DFT results

reconstructed clean m-HfO$_2$(001) surface, subsequently with O exchanged for 2 F (11.4 per nm²), recoil ejection of HfF4 from the surface, outward-normal kick to the whole HfF$_4$ group incl. shared ligands, 2 Hf-O, 1 Hf-F and 4 F-Hf bonds to the surface, Hf 1.22 Å below the highest atom, 1.06 nm² cell, 0 K, one trajectory, 19.1 eV recoil by r²SCAN molecular dynamics (remark: may be off, as the trajectory didn't conserve energy well) -> force pulling the HfF4 back (at 14.78 fs) 7.69 eV/Å, force pulling the HfF4 back (at 29.65 fs) 6.17 eV/Å, force pulling the HfF4 back (at 47.9 fs) 4.29 eV/Å, force pulling the HfF4 back (at 64.85 fs) 3.21 eV/Å, force pulling the HfF4 back (at 85.54 fs) 2.34 eV/Å, force pulling the HfF4 back (at 108.88 fs) 2.32 eV/Å